Calculated properties

According to r2SCAN, an O atom (bonded to 1 In and 2 Ga; 3.30 Å from the defect) at interstitial H (charge -1; as H on metal; nearest metals Zn at 1.7 Å, Zn at 1.7 Å, Ga at 2.6 Å, Ga at 3.1 Å and In at 3.3 Å) in amorphous 1:4:1 indium-gallium-zinc oxide (remark: such values missed their lab check; a learned potential made the glass; usually not the lowest form at this charge) has a ¹⁷O QCC (C_Q) of 5.88 MHz and an electric-field-gradient (EFG) asymmetry η of 0.02.
According to r2SCAN with semicore states, an O atom (bonded to 2 Ga and 1 Zn at 1.85 to 1.94 Å) in Ga-Zn-O in the amorphous phase (Ga:Zn at. ratio 2:1) (defect-free, melt-quenched sample 4) (remark: such values missed their lab check; a learned potential made the glass) has a ¹⁷O QCC (C_Q) of 5.67 MHz.
At the HSE06 on r2SCAN geometries level, an O atom (bonded to 2 In and 2 Ga; 3.52 Å from the defect) at an O vacancy holding two H (charge +2; as one H on metal and a hydroxyl; the missing O was bonded to 3 Ga; nearest metals Ga at 2.0 Å, Ga at 2.1 Å, Ga at 2.3 Å, Ga at 2.8 Å and Ga at 3.1 Å) in amorphous In-Ga oxide (In:Ga = 1:2) (remark: such values missed their lab check; a learned potential made the glass) shows a ¹⁷O QCC (C_Q) of 4.54 MHz.
At the r2SCAN level, an O atom (bonded to 2 In and 2 Zn; 3.51 Å from the defect) at an O vacancy with one H 3.0 Å away (charge -1; as H on metal; the missing O was bonded to 1 In, 1 Ga and 1 Zn; the metals nearest to the vacant site are Zn at 1.6 Å, In at 2.0 Å, Ga at 2.5 Å, Zn at 3.1 Å and Zn at 3.5 Å) in amorphous InGaZnO4 generated with a cooling rate of 270 K/ps (remark: such values missed their lab check; a learned potential made the glass; it may ionize in a larger cell; metals trap two of the electrons, and in HSE06 such forms are almost never as stable as charge +1; includes a lasting rearrangement of the glass) shows a ¹⁷O QCC (C_Q) of 2.93 MHz and an electric-field-gradient (EFG) asymmetry η of 0.58.
At the LAK on r2SCAN geometries level, an O atom (bonded to 1 In, 1 Ga and 1 Zn; 2.95 Å from the defect) at interstitial H (charge -1; as H on metal; nearest metals Zn at 1.6 Å, In at 1.9 Å, In at 2.8 Å, Ga at 3.1 Å and In at 3.4 Å) in amorphous In-Ga-Zn oxide (In:Ga:Zn = 3:2:1) (remark: such values missed their lab check; a learned potential made the glass; usually not the lowest form at this charge; includes a lasting rearrangement of the glass) shows a ¹⁷O QCC (C_Q) of 5.08 MHz.
At the r2SCAN with semicore states level, an O atom (bonded to 2 Ga and 1 Zn at 1.85 to 2.00 Å) in amorphous 1:3:6 indium-gallium-zinc oxide (defect-free, melt-quenched sample 5) (remark: such values missed their lab check; a learned potential made the glass) shows a ¹⁷O QCC (C_Q) of 4.45 MHz.
According to LAK on r2SCAN geometries, an O atom (bonded to 2 Ga and 1 Zn at 1.81 to 2.03 Å) in Ga-Zn-O in the amorphous phase (Ga:Zn at. ratio 1:1) (defect-free, melt-quenched sample 5) (remark: such values missed their lab check; a learned potential made the glass) has a ¹⁷O QCC (C_Q) of 4.87 MHz.
At the r2SCAN level, an O atom (bonded to 4 In; 2.89 Å from the defect) at an O vacancy holding one H (charge +1; as H on metal; the missing O was bonded to 1 In and 2 Zn; nearest metals Zn at 1.9 Å, In at 1.9 Å, Zn at 2.4 Å, In at 3.4 Å and In at 3.5 Å) in In-Zn-O in the amorphous phase (In:Zn at. ratio 2:1) (remark: such values missed their lab check; a learned potential made the glass) shows a ¹⁷O QCC (C_Q) of 1.15 MHz and an electric-field-gradient (EFG) asymmetry η of 0.33.
At the HSE06 on r2SCAN geometries level, an O atom (bonded to 2 Ga and 1 Zn; 2.84 Å from the defect) at an O vacancy holding two H (charge +2; as one H on metal and a hydroxyl; the missing O was bonded to 1 In and 2 Ga; nearest metals Ga at 1.9 Å, In at 2.1 Å, Ga at 2.5 Å, In at 3.1 Å and Ga at 3.5 Å) in amorphous 2:3:1 indium-gallium-zinc oxide (remark: such values missed their lab check; a learned potential made the glass) shows a ¹⁷O QCC (C_Q) of 5.80 MHz.
At the r2SCAN level, an O atom (bonded to 2 In and 1 Ga; 2.89 Å from the defect) at an O vacancy holding one H (charge +1; as H on metal; the missing O was bonded to 1 In and 2 Ga; nearest metals Ga at 1.8 Å, Ga at 2.0 Å, In at 2.6 Å, In at 3.3 Å and In at 3.3 Å) in In-Ga-O in the amorphous phase (In:Ga at. ratio 2:1) (remark: such values missed their lab check; a learned potential made the glass) shows a ¹⁷O QCC (C_Q) of 3.57 MHz and an electric-field-gradient (EFG) asymmetry η of 0.12.
At the LAK on r2SCAN geometries level, an O atom (bonded to 3 Ga; 3.99 Å from the defect) at an O vacancy (charge 0; the missing O was bonded to 3 Ga and 1 Zn; nearest metals Ga at 1.6 Å, Ga at 1.8 Å, Ga at 2.1 Å, Zn at 2.7 Å and Ga at 3.5 Å) in amorphous Ga-Zn oxide (Ga:Zn = 5:1) (remark: such values missed their lab check; a learned potential made the glass) shows a ¹⁷O QCC (C_Q) of 4.27 MHz.
According to HSE06 on r2SCAN geometries, an O atom (bonded to 4 Zn; 3.68 Å from the defect) at interstitial H (charge +1; as a hydroxyl; nearest metals Zn at 2.4 Å, In at 2.5 Å, Zn at 2.5 Å, In at 2.6 Å and Zn at 3.0 Å) in amorphous In-Zn oxide (In:Zn = 1:3) (remark: such values missed their lab check; a learned potential made the glass; the sign means little, as η is near 1) has a ¹⁷O QCC (C_Q) of -1.18 MHz.